r²SCAN with spin–orbit coupling + Boltzmann transport with a constant mean free path predicts that Re3B (space group Cmcm) (r2SCAN structure, axes a < c < b) (remark: not checked against measurements) has a [ρ(B) − ρ(0)]/ρ(0) (orbital, B ⊥ J, mean of three axes, Bλ = 100 T nm) of 1.6 %, a [ρ(B) − ρ(0)]/ρ(0) (orbital, B ⊥ J, mean of three axes, Bλ = 1000 T nm) of 35 %, a longitudinal orbital MR ratio [ρ(B) − ρ(0)]/ρ(0) at Bℓ = 100 T nm, three-axis mean of 0.66 % and a longitudinal orbital MR ratio [ρ(B) − ρ(0)]/ρ(0) at Bℓ = 1000 T nm, three-axis mean of 14 %.
r²SCAN + Boltzmann transport with a constant mean free path predicts that Pd3S4Y (space group Pm-3n, cubic) (after r2SCAN structural relaxation) (remark: not checked against measurements) has a [ρ(B) − ρ(0)]/ρ(0) (orbital, B ⊥ J, mean of three axes, Bλ = 100 T nm) of 3.0 %, a [ρ(B) − ρ(0)]/ρ(0) (orbital, B ⊥ J, mean of three axes, Bλ = 1000 T nm) of 70 %, a longitudinal orbital MR ratio [ρ(B) − ρ(0)]/ρ(0) at Bℓ = 100 T nm, three-axis mean of 1.6 % and a longitudinal orbital MR ratio [ρ(B) − ρ(0)]/ρ(0) at Bℓ = 1000 T nm, three-axis mean of 18 %.
r²SCAN + Boltzmann transport with a constant mean free path gives LaRhSi3 (space group I4mm, tetragonal) (after r2SCAN structural relaxation) (remark: not checked against measurements) a [ρ(B) − ρ(0)]/ρ(0) (orbital, B ⊥ J, mean of three axes, Bλ = 100 T nm) of 0.81 %, a [ρ(B) − ρ(0)]/ρ(0) (orbital, B ⊥ J, mean of three axes, Bλ = 1000 T nm) of 31 %, a longitudinal orbital MR ratio [ρ(B) − ρ(0)]/ρ(0) at Bℓ = 100 T nm, three-axis mean of 0.37 % and a longitudinal orbital MR ratio [ρ(B) − ρ(0)]/ρ(0) at Bℓ = 1000 T nm, three-axis mean of 13 %.
r²SCAN + Boltzmann transport with a constant mean free path predicts that Li5Sn2 (space group R-3m, rhombohedral) (after r2SCAN structural relaxation) (remark: not checked against measurements) has a [ρ(B) − ρ(0)]/ρ(0) (orbital, B ⊥ J, mean of three axes, Bλ = 100 T nm) of 0.57 %, a [ρ(B) − ρ(0)]/ρ(0) (orbital, B ⊥ J, mean of three axes, Bλ = 1000 T nm) of 20 %, a longitudinal orbital MR ratio [ρ(B) − ρ(0)]/ρ(0) at Bℓ = 100 T nm, three-axis mean of 0.34 % and a longitudinal orbital MR ratio [ρ(B) − ρ(0)]/ρ(0) at Bℓ = 1000 T nm, three-axis mean of 15 %.
r²SCAN with spin–orbit coupling + Boltzmann transport with a constant mean free path gives SrPd2Bi2 (space group P4/nmm) (r2SCAN structure) (remark: not checked against measurements; without dispersion, so weakly bound layers or chains may lie too far apart) a [ρ(B) − ρ(0)]/ρ(0) (orbital, B ⊥ J, mean of three axes, Bλ = 100 T nm) of 2.8 %, a [ρ(B) − ρ(0)]/ρ(0) (orbital, B ⊥ J, mean of three axes, Bλ = 1000 T nm) of 65 %, a longitudinal orbital MR ratio [ρ(B) − ρ(0)]/ρ(0) at Bℓ = 100 T nm, three-axis mean of 0.95 % and a longitudinal orbital MR ratio [ρ(B) − ρ(0)]/ρ(0) at Bℓ = 1000 T nm, three-axis mean of 11 %.
LAK + Boltzmann transport with a constant mean free path predicts that YIr4B4 (space group P42/n) (r2SCAN structure) (remark: not checked against measurements) has a [ρ(B) − ρ(0)]/ρ(0) (orbital, B ⊥ J, mean of three axes, Bλ = 100 T nm) of 2.6 %, a [ρ(B) − ρ(0)]/ρ(0) (orbital, B ⊥ J, mean of three axes, Bλ = 1000 T nm) of 59 %, a longitudinal orbital MR ratio [ρ(B) − ρ(0)]/ρ(0) at Bℓ = 100 T nm, three-axis mean of 1.2 % and a longitudinal orbital MR ratio [ρ(B) − ρ(0)]/ρ(0) at Bℓ = 1000 T nm, three-axis mean of 32 %.
PBEsol + Boltzmann transport with a constant mean free path predicts that ScZn2 (space group P63/mmc, hexagonal) (after r2SCAN structural relaxation) (remark: not checked against measurements) has a [ρ(B) − ρ(0)]/ρ(0) (orbital, B ⊥ J, mean of three axes, Bλ = 100 T nm) of 4.4 %, a [ρ(B) − ρ(0)]/ρ(0) (orbital, B ⊥ J, mean of three axes, Bλ = 1000 T nm) of 76 %, a longitudinal orbital MR ratio [ρ(B) − ρ(0)]/ρ(0) at Bℓ = 100 T nm, three-axis mean of 2.5 % and a longitudinal orbital MR ratio [ρ(B) − ρ(0)]/ρ(0) at Bℓ = 1000 T nm, three-axis mean of 34 %.
r²SCAN with spin–orbit coupling + Boltzmann transport with a constant mean free path predicts that LuNiP (space group P63/mmc, hexagonal) (after r2SCAN structural relaxation) (remark: not checked against measurements) has a [ρ(B) − ρ(0)]/ρ(0) (orbital, B ⊥ J, mean of three axes, Bλ = 100 T nm) of 1.4 %, a [ρ(B) − ρ(0)]/ρ(0) (orbital, B ⊥ J, mean of three axes, Bλ = 1000 T nm) of 33 %, a longitudinal orbital MR ratio [ρ(B) − ρ(0)]/ρ(0) at Bℓ = 100 T nm, three-axis mean of 0.097 % and a longitudinal orbital MR ratio [ρ(B) − ρ(0)]/ρ(0) at Bℓ = 1000 T nm, three-axis mean of 2.6 %.